DFT results

| formula | case | method | remark | reaction energy with reactants and products at infinite separation [eV] | pre-desorption reaction energy E_rxn (vs. separated reactants) [eV] | gaseous product desorption energy [eV] |
|---|---|---|---|---|---|---|
| hydroxylated monoclinic ZrO₂(1̄11), with 4.5 bridging OH per nm² | reaction O-H* + Zr(OMe)4 → O-Zr(OMe)3* + MeOH (first ligand exchange), 1.33 nm² cell | r²SCAN+rVV10 | not checked against measurements | -2.81 | -3.49 | 0.67 |